Within r2SCAN+rVV10 with HSE06 band edges, F on the S site in Bi2SSe2 (space group #62) (growth conditions most conducive to defect formation) is found to have a formation energy with the Fermi level at midgap of 0.11 eV.
F on the Se site in Ag2Ga2SSe3 (space group #5) (Wyckoff position 2a at (0, 0.72, 0), chemical potentials most favourable to the defect) was studied in r2SCAN with HSE06 band edges, where its formation energy with the Fermi level at midgap equals 1.17 eV.
Within r2SCAN with HSE06 band edges, Al on the Zr site in O6Si2Zr (space group #15) (growth conditions most conducive to defect formation) is found to have a formation energy with the Fermi level at midgap of 0.28 eV.
Within r2SCAN with HSE06 band edges, Mo on Sb's site in Ba4Sb6O19 (space group I23) (in the growth that favours it most) is found to have a formation energy with the Fermi level at midgap of 1.49 eV.